Gd3 Mg1 O1 in R-3m, Zn atom occupying a Mg lattice site, sublattice concentration 1/6 | PBEsol | electronic DOS in a window of about ±0.4 eV centered on the Fermi energy: 1.182 states/eV per atom | spin polarisation of the electronic states near the Fermi level: -0.53 % | total magnetic moment per cell: 0.116 μB | highest spin moment of any atom: 6.969 μB